## YWN3 (Cmcm), (001) slab, 9.0 Å film
GGA-PBEsol results
calculated E_g: 1.50 eV

## RhPt2Bi4, (001) film, about 12 Å thick (on the ordered crystal's own axes)
LDA results
calculated E_g: 0.00 eV

## InNbO4 (P2/c), (010) surface, 17.4 Å film
HSE03 results
calculated E_g: 4.58 eV

## HfSnSe4, sheet
HSE06 results
calculated E_g: 0.44 eV